Ca2 Fe2 N1 Si2 (C2/m, no. 12)
functional: r2SCAN
per-atom electron population of the occupied Fe(3d) states: 6.7
occupied Fe 3d band centre relative to E_F: -2.60 eV
per-atom electron population of the occupied Si(3p) states: 3.5
occupied Si 3p band centre relative to E_F: -2.77 eV
per-atom electron population of the occupied N(2p) states: 4.4
occupied N 2p band centre relative to E_F: -4.25 eV

cadmium zinc oxide (CdZnO2) (Cm, no. 8)
functional: r2SCAN
per-atom electron population of the occupied Cd(4d) states: 9.9
occupied Cd 4d band centre relative to the VBM: -7.07 eV
per-atom electron population of the occupied Zn(3d) states: 9.9
occupied Zn 3d band centre relative to the VBM: -4.81 eV
per-atom electron population of the occupied O(2p) states: 5.3
occupied O 2p band centre relative to the VBM: -2.59 eV